Computed values

With Boltzmann equation in r2SCAN, we obtain for chalcopyrite CuGaTe₂ (space group I4̄2d, tetragonal) (temperature: 300, grain: 20) a κ_l,avg (300 K, phonon BTE, r2SCAN) of 11.87 W m⁻¹ K⁻¹, a lattice thermal conductivity along the least conductive direction at room temperature (BTE, r2SCAN) of 11.87 W m⁻¹ K⁻¹, a ratio of κ_L in the most conductive direction to that in the least conductive at room temperature (Boltzmann transport, r²SCAN) of 1.00, a r2SCAN Boltzmann-equation mean phonon linewidth relative to frequency at room temperature of 1.03 %, a wave-like tunneling fraction of the lattice thermal conductivity at room temperature from the Boltzmann transport equation with r2SCAN of 1.26 % and a direction-averaged κ_L (r2SCAN, 300 K, 20 nm grains) of 2.53 W m⁻¹ K⁻¹. In experiments on it, the thermal conductivity is 0.064 W/(cm K) (chalcopyrite).
Calculations on the (114) face of hafnium zirconium titanium phosphide (HfZrTi₂P₂) (space group I4mm, tetragonal) with r2SCAN yield a surface energy γ of 2.15 J/m^2.
Calculations on Ag₂BaS₄Si (space group I222, orthorhombic) with r2SCAN+rVV10 yield a bulk modulus B of 52 GPa.
With a model fitted to full electron-phonon transport (PBEsol, on bands fitted to HSE06's, with spin-orbit coupling), we obtain for Cu2InAlS4 (space group I-4) a peak directionally averaged thermoelectric power factor for holes, predicted by a model fit to full matrix elements of 21 μW/(cm K²).